| Crystal | Symmetry | Case | Theory | Remark | Result |
|---|---|---|---|---|---|
| zeta-Nb2O5 | - | gallium substitutional on niobium (Ga_Nb), 1 in 8 | mTASK | - | net spin moment of the cell 2 μB; largest spin moment on one atom 0.787 μB |
| Ti6RuCo3Cu2 | P4mm | Fe substituting for Ru, 1 in 4 | vdW-DF2 | doubtful | net spin moment of the cell 6.686 μB |
| Ba8AgAs5 | I-4 | Ge substituting for As (site 1 of 2), 20% Ge | MS1 | - | net spin moment of the cell 1 μB |
| Hf2SnS2Se4 | P3m1 | arsenic substitutional on selenium (As_Se) (site 2 of 4), 1 in 16 | DSH | doubtful | net spin moment of the cell 0.000 μB; largest spin moment on one atom 0.000 μB |
| Bi2Se3O10 | C2/c | cadmium substitutional on bismuth (Cd_Bi), 1 in 4 | PBEsol+U | - | net spin moment of the cell 1 μB; largest spin moment on one atom 0.205 μB |
| Mg2AgInS4 | I-42m | bismuth substitutional on magnesium (Bi_Mg), 1 in 10 | DFT (LDA) | doubtful | net spin moment of the cell 0.247 μB; largest spin moment on one atom 0.106 μB |
| CuTi2O5 | C2/c | neutral oxygen vacancy (V_O) (2-fold site), 32-atom cell | DFT (r2SCAN) | - | net spin moment of the cell 0.000 μB; largest spin moment on one atom 0.607 μB |
| O1-NiO2 | P-3m1 | bromine substitutional on oxygen (Br_O), 5.56% Br | r2SCAN+D3(BJ) | - | net spin moment of the cell 1 μB; largest spin moment on one atom 0.290 μB |
| BeAs2 | P21/c | neutral arsenic vacancy (V_As) (site 3 of 4), 48-atom cell | SCAN+rVV10 | - | net spin moment of the cell 1 μB; largest spin moment on one atom 0.250 μB |
| Rb2NiCl5 | I4mm | strontium substitutional on rubidium (Sr_Rb), 1 in 8 | DFT (r2SCAN) | - | net spin moment of the cell 5 μB; largest spin moment on one atom 1.278 μB |
| InAl3P4 | R3m | titanium substitutional on indium (Ti_In), 1 in 4 | TM | - | net spin moment of the cell 1 μB; largest spin moment on one atom 0.721 μB |
| Sr2FeO3 | Immm | neutral Kr interstitial, 30-atom cell | DFT (r2SCAN) | doubtful | net spin moment of the cell 20 μB |
| CdIn4As4Se | R3m | germanium substitutional on arsenic (Ge_As) (site 1 of 4), 1 in 16 | DFT-PBEsol | doubtful: the moment doesn't fit the electron count, so bands are partly filled on this k-mesh | net spin moment of the cell 0.630 μB; largest spin moment on one atom 0.122 μB |
| CaP | P-62m | tin substitutional on phosphorus (Sn_P) (site 1 of 2), 1 in 18 | optB86b-vdW | doubtful | net spin moment of the cell 0.498 μB; largest spin moment on one atom 0.130 μB |
| Cd2ZnS2Se | P3m1 | neutral F interstitial, 24-atom cell | WC | doubtful | net spin moment of the cell 0.000 μB; largest spin moment on one atom 0.000 μB |
| WMo3Se7Te | P3m1 | indium substitutional on tungsten (In_W), 1 in 4 | rVV10 | doubtful | net spin moment of the cell 0.094 μB; largest spin moment on one atom 0.016 μB |